Simulation summary

compound  space group  functional  remark  formation energy from the elements [eV per atom]
TaNbAu8Ag2  P4/mmm, #123  DFT (PBEsol)  -  -0.09
TaPt2Al3  P4/mmm, #123  HSE06 hybrid DFT  doubtful: it includes the strain energy of another functional's geometry  -0.85
VW3S7Te  P3m1  optB86b-vdW  -  -0.85
Ge4SOTe2  Fmm2, #42  DFT (PBEsol)  -  -0.27
PbSn2Mg2Te5  I4mm, #107  PET-OMat-S (machine-learned potential)  -  -0.50
In3B3PSb5  Pmm2, #25  r2SCAN meta-GGA  doubtful: it includes the strain energy of another functional's geometry  0.65
IrHgSe4  P2/m, #10  SevenNet-0 (machine-learned potential)  -  -0.18
PdTa2Te5Se  Cm  optB86b-vdW  doubtful: it includes the strain energy of another functional's geometry  -0.37
Sc3RhGaAl2SnGe  Imm2, #44  r2SCAN meta-GGA  -  -0.82
ordered Mg0.25Zn0.75Se  P3m1, #156  vdW-DF-cx  -  -0.77
Ni3Au2AgPb2  Amm2, #38  DFT (PBEsol)  -  0.20
TaNbSe  I4mm  r2SCAN+D3(BJ)+SOC  doubtful: it includes the strain energy of another functional's geometry  -0.60
YLuLa2O6  P-3m1  vdW-DF-C09  doubtful: it includes the strain energy of another functional's geometry  -3.56
Li2PbNb2O7  I4/mmm, #139  WC  -  -2.45
AgCl4  C2/m, #12  rev-vdW-DF2  -  -0.30
SrCaP4  C2  DFT (PBEsol)  -  -0.69